Calculated properties

r2SCAN+D3(BJ) predicts that hexagonal AsC2GeZr4 in P-6m2 has an E_form of -1.08 eV atom⁻¹.

PET-OMat-S (machine-learned potential) predicts that Hf2Cr3Ir in P63/mmc has an E_form of -0.40 eV atom⁻¹.